{"compound": "distorted antiperovskite AsCa3N(001) surface", "system": "t_film = 6.7 Å", "method": "PBEsol", "electron affinity [eV]": 1.60}
{"compound": "InAlO3", "space_group": "C2/m", "method": "PBE", "volume [Å³/atom]": 11.3}
{"compound": "IrPdSi2(100) surface", "space_group": "Pmn2_1", "system": "t_film = 7.0 Å", "method": "PET-OMat-S (machine-learned potential)", "surface energy [J/m2]": 1.65}
{"compound": "Ge3C", "space_group": "R3m", "system": "neutral Ge-on-C antisite, 28-atom cell", "method": "r2SCAN", "density of states within about 0.4 eV of the Fermi level [states/eV per atom]": 0.096}
{"compound": "CHfN2Ti2(010) surface", "space_group": "Imm2", "system": "t_film = 4.3 Å", "method": "RPBE", "remark": "doubtful: it includes the strain energy of another functional's geometry", "surface energy [J/m2]": 1.34}
{"compound": "NiPdSi2(100) surface", "space_group": "P2_1", "system": "t_film = 4.5 Å", "method": "PBE", "density of states within about 0.2 eV of the Fermi level [states/eV per atom]": 0.407}
{"compound": "silicon-III(001) surface", "system": "10.0 Å thick hydrogen-passivated film", "method": "rev-vdW-DF2", "ionization energy [eV]": 4.39}
{"compound": "CuIn2", "space_group": "C2/m", "method": "PBEsol", "volume [Å³/atom]": 19.8}
{"compound": "InGa2P2Sb", "space_group": "I-4m2", "method": "MACE-MPA-0 (machine-learned potential)", "volume [Å³/atom]": 25.7}
{"compound": "BiSbTe3", "space_group": "R3m", "system": "sheet, 3 layers", "method": "PBE+D3(BJ)", "mean electron mass [m_e]": 0.09}
{"compound": "WSiC2", "space_group": "P3m1", "system": "N substituting for C (next to 3 Si and 1 W), 1 in 18", "method": "PBEsol", "density of states within about 0.4 eV of the Fermi level [states/eV per atom]": 0.334}
{"compound": "alpha-GeSe", "space_group": "Pnma", "system": "sheet, 3 layers", "method": "rev-vdW-DF2", "remark": "doubtful", "cleavage energy [J/m2]": 0.46}